First-principles data

formula; method; remark; per-path rate constant for interlayer exchange down the step at 25 °C [s⁻¹]; per-path rate constant for interlayer exchange down the step at 100 °C [s⁻¹]; per-path rate constant for interlayer exchange down the step at 250 °C [s⁻¹]; per-path rate constant for interlayer exchange down the step at 400 °C [s⁻¹]
isolated Mn adatom at the A step of stepped Pd(111) (square microfacet); transition-state theory on r2SCAN+rVV10 with PBEsol's prefactor; "this method missed its lab check on barriers; the slab's magnetism may be an artefact; the prefactor is assumed, and may be tenfold off"; 1.4e+07; 1.6e+08; 2.5e+09; 1.1e+10
isolated Ag adatom at the A step of stepped Ti(0001) (square microfacet); transition-state theory on PBEsol; "the same calculation in r2SCAN+rVV10 missed its lab check on barriers; the prefactor is assumed, and may be tenfold off"; 50000; 1.6e+06; 8.2e+07; 7.3e+08
single Au adatom at a close-packed step of fcc Co(100); transition-state theory on RPBE; "the same calculation in r2SCAN+rVV10 missed its lab check on barriers; the prefactor is assumed, and may be tenfold off"; 4.6e-05; 0.093; 560; 69000